DFT results

Task: estimate the DFT-HSE06 result for the arsenic-oxygen pair ($\mathrm{As_{Si}}$–$\mathrm{O_{C}}$) in 4H-carborundum (most stable geometry for each charge state) (remark: not checked against measurements).
Answer: lowest principal value of the elastic dipole (positive if it expands the crystal) (charge +1, Fermi level at the valence band top) -3.9 eV, middle principal value of the elastic dipole (positive if it expands the crystal) (charge +1, Fermi level at the valence band top) 1.0 eV and highest principal value of the elastic dipole (positive if it expands the crystal) (charge +1, Fermi level at the valence band top) 19.8 eV

Task: estimate the DFT-r2SCAN result for the boron-boron pair ($\mathrm{B_{Al}}$–$\mathrm{B_{Al}}$) in 2H-aluminium nitride (most stable geometry for each charge state) (remark: the pair may not be bound; not checked against measurements).
Answer: lowest principal value of the elastic dipole (positive if it expands the crystal) (charge 0) -27.1 eV, middle principal value of the elastic dipole (positive if it expands the crystal) (charge 0) -26.8 eV and highest principal value of the elastic dipole (positive if it expands the crystal) (charge 0) -24.7 eV

Task: estimate the DFT-HSE06 result for a calcium-on-hafnium substitution ($\mathrm{Ca_{Hf}}$) in monoclinic hafnium dioxide (space group P2$_1$/c) (most stable geometry for each charge state) (remark: not checked against measurements).
Answer: lowest principal value of the elastic dipole (positive if it expands the crystal) (charge -2, Fermi level at the valence band top) 6.4 eV, middle principal value of the elastic dipole (positive if it expands the crystal) (charge -2, Fermi level at the valence band top) 10.1 eV and highest principal value of the elastic dipole (positive if it expands the crystal) (charge -2, Fermi level at the valence band top) 18.0 eV

Task: estimate the DFT-HSE06 result for the germanium-nitrogen pair ($\mathrm{Ge_{Si}}$–$\mathrm{N_{Si}}$) in diamond cubic elemental silicon (most stable geometry for each charge state).
Answer: lowest principal value of the elastic dipole (positive if it expands the crystal) (charge 0) -16.0 eV, middle principal value of the elastic dipole (positive if it expands the crystal) (charge 0) -16.0 eV and highest principal value of the elastic dipole (positive if it expands the crystal) (charge 0) 0.2 eV